* Tm2O2Te (space group P-3m1): LDA (VWN) magnetic moment 0.7 μB/atom
* tetragonal V5Pd (space group P4/mmm), -0.8% (001) biaxial strain: optB88-vdW density of states within about 0.2 eV of the Fermi level 1.160 states/eV per atom
* SrCaMg4Al4N8 (space group P1), +2.25% biaxial strain in the (001) plane, other dimensions held: HSE06 hybrid DFT calculated smallest direct gap 3.429 eV, energy relative to the unstrained cell 11.63 meV/atom, mean in-plane stress, positive in tension 6.669 GPa
* trigonal TeBiCl (space group P3m1): rev-vdW-DF2 shear modulus (Hill average) 12.96 GPa, Young's modulus (Hill average) 32.73 GPa, elastic constant C11 55.07 GPa, elastic constant C12 15.32 GPa, elastic constant C13 13.89 GPa
* tetragonal Pd5Cu3 (space group I4mm): r2SCAN meta-GGA (remark: doubtful) transverse speed of sound in a polycrystal 2.245 km/s, elastic Debye temperature 314.4 K
* tetragonal Zr3W2 (space group I4/mmm): PET-MAD-S 1.6 (machine-learned potential) bulk modulus 95 GPa
* tetragonal CsAu2P (space group I4_1/amd): MACE-MPA-0 (machine-learned potential) (remark: without LO-TO splitting) highest zone-center phonon 384 cm-1
* rhombohedral HgMg3STe3 (space group R3m): GGA-PBEsol electron effective mass 0.08 m_e